{"formula": "Ag₂Mg(SeO₃)₂", "sg": "C2/m, #12", "xc": "r2SCAN meta-GGA", "me* [m0]": 1.00}
{"formula": "Rb₃BAsP", "sg": "Cc, #9", "xc": "r2SCAN+rVV10", "DOS-weighted average of E − E_VBM over occupied As 4p states [eV]": -1.32, "3p orbital population per P atom (occupied states)": 4.2, "DOS-weighted average of E − E_VBM over occupied P 3p states [eV]": -1.59}
{"formula": "ordered SrGe₁.₅Si₀.₅", "sg": "Fmmm, #69", "xc": "r2SCAN meta-GGA", "theoretical bandgap energy [eV]": 0.00}
{"formula": "K₂CeSc₂Se₆", "sg": "C2/m, #12", "xc": "r2SCAN+rVV10", "formation enthalpy [eV/atom]": -1.86}
{"formula": "CrSbS₄", "sg": "C2/m, #12", "xc": "r2SCAN+rVV10", "3d orbital population per Cr atom (occupied states)": 4.7, "DOS-weighted average of E − E_VBM over occupied Cr 3d states [eV]": -1.94, "5s orbital population per Sb atom (occupied states)": 1.4, "DOS-weighted average of E − E_VBM over occupied Sb 5s states [eV]": -10.25, "5p orbital population per Sb atom (occupied states)": 2.4, "3p orbital population per S atom (occupied states)": 4.5}
{"formula": "Zr₅Co₂Pt", "sg": "I4/mcm, #140", "xc": "r2SCAN meta-GGA", "unscreened Drude plasma energy [eV]": 2.54, "lowest unscreened intraband plasma energy over electric-field directions [eV]": 2.00, "lowest plasmon frequency [eV]": 16.39, "Q_LSP (−ε′/ε″) at 633 nm": 0.21, "total solar absorptance of an opaque surface [%]": 37, "daylight transmittance of a 10 nm film [%]": 21}
{"formula": "BaMg₂AuGa", "sg": "I4mm, #107", "xc": "r2SCAN meta-GGA", "V/N [Å³ per atom]": 25.5}
{"formula": "YFe2SiP", "sg": "I4mm", "xc": "r2SCAN meta-GGA", "ρλ along the worst axis [×10⁻¹⁶ Ω m²]": 31.1}
{"formula": "Ag₃Au₅", "sg": "Cmmm, #65", "xc": "r2SCAN meta-GGA", "ρλ along the worst axis [×10⁻¹⁶ Ω m²]": 11.0}
{"formula": "CaY₂HfO₆", "sg": "R3, #146", "xc": "r2SCAN meta-GGA", "bulk modulus [GPa]": 142}
{"formula": "BeIn2Se4", "sg": "I-4", "xc": "r2SCAN+rVV10", "shortest Be–Se bond length [Å]": 2.26, "shortest In–Se bond length [Å]": 2.60}
{"formula": "Na2LiAlSb2", "sg": "Ibam", "xc": "HSE06 hybrid DFT", "theoretical smallest direct band-gap energy Eg,dir [eV]": 1.36, "bandgap calculated with spin–orbit coupling (SOC) [eV]": 0.88, "theoretical lowest direct bandgap including spin-orbit interaction [eV]": 1.21}